| compound | space group | system | functional | remark | result |
|---|---|---|---|---|---|
| (100)-oriented monoclinic Sc5SiS5 surface | C2/m | 5.5 Å thick | MACE-MPA-0 (machine-learned potential) | - | E_surf 1.4 J/m^2 |
| monoclinic Bi2In3SbTe9 | Cm | isolated sheet, 2 ML | rVV10 | - | energy of cleavage 0.4 J/m^2 |
| monoclinic ordered AlAs0.8Sb0.2 | Cm | neutral arsenic vacancy (site 4 of 4), simulation box of 50 atoms | hybrid DFT (HSE06) | - | calculated largest energy gap near the Fermi level 0.650 eV; calculated gap between the highest occupied and lowest unoccupied levels 0.650 eV; total magnetic moment per cell 1 Bohr magnetons; highest spin magnetic moment among all atomic sites 0.085 Bohr magnetons |
| tetragonal SrRuNiSi2 | I-4m2 | - | DFT (PBEsol) | - | volume 17 Å3/atom |
| monoclinic ZrNiZn3 | P21/m | - | DFT (PBEsol) | - | bulk modulus B 126 GPa |
| orthorhombic LuAlO3 | Imma | lead substituting for aluminum, substitution level 1/8 | DFT (r2SCAN) | - | length of lattice vector a 5.239 Å; b-axis length 7.689 Å; c-axis lattice parameter 5.250 Å; avg. dopant–NN distance (6 neighbors) 2.216 Å; ΔV_atom/V_atom 6.580 % |
| monoclinic Zn2VO4 | C2/m | - | PET-OMat-S (machine-learned potential) | without LO-TO splitting | top zone-centre optical mode 711 cm⁻¹ |
| (100)-oriented monoclinic Nb2Se surface | C2/m | 20.8 Å thick | MS0 | - | E_vac − EF 3.9 eV |
| monoclinic ordered Mg0.2Zn0.8Se0.2Te0.5S0.3 | Pm | - | PBEsol+D3(BJ) | - | directionally averaged hole effective mass (harmonic mean) 0.291 m_0 |
| rock-salt ZrC | Fm-3m | Co substituting for Zr, 1 in 16 | DFT (PBEsol) | - | density of states within about 0.4 eV of the Fermi energy 0.288 states/eV per atom |
| BaPtGaPbGe | Aem2 | - | DFT (LDA) | - | density of states within about 0.4 eV of the Fermi energy 0.397 states/eV per atom |
| cubic Ca2MgMoO6 | Fm-3m | - | DFT (r2SCAN) | - | bulk modulus B 152 GPa |
| (11-20)-oriented Hf2AlN MAX phase surface | - | 7.9 Å thick | HSEsol | - | calculated band-gap energy 0.0 eV |
| (100)-oriented monoclinic ordered PbS0.2Te0.8 surface | C2/m | 12.9 Å thick | DFT (r2SCAN) | - | E_surf 0.3 J/m^2 |
| hexagonal CaYPd4Al2 | P-6m2 | - | hybrid DFT (HSE06) | doubtful: it includes the strain energy of another functional's geometry | formation energy per atom -1.0 eV per atom |
| (010)-oriented orthorhombic Mg2Rh3Si surface | Cmmm | 19.0 Å thick | r²SCAN+SOC | - | E_surf 1.9 J/m^2 |